WRh3 (space group P63/mmc), Mg substituting for W, 1 in 6
functional: r2SCAN+SOC
DOS within ~0.4 eV of E_F: 0.682 states/eV per atom

LaFeIrSi2 (space group I-4m2), Ca substituting for La, 1 in 5
functional: HSE
DOS within ~0.4 eV of E_F: 0.337 states/eV per atom

La2Cu4Zn3In (space group #115)
functional: BEEF-vdW
DOS within ~0.4 eV of E_F: 0.690 states/eV per atom

Ti6CN (space group P-31c), neutral N-on-C antisite, 48-atom cell
functional: optPBE-vdW
remark: doubtful: the average over energy may be far from the value at the Fermi level itself, and can even change the other way
DOS within ~0.4 eV of E_F: 0.963 states/eV per atom